Calculated properties

Calculations on tetragonal Ti₄P₅ (I4/m, no. 87) with MS-B86bl yield a DOS near EF (about ±0.4 eV) of 0.400 states/eV per atom.
With DFT-r2SCAN, we obtain for the point defect Ge_Si in monoclinic Zn₂AuLaSi (C2, no. 5) (1 of 5 replaced) a DOS near EF (about ±0.4 eV) of 0.343 states/eV per atom.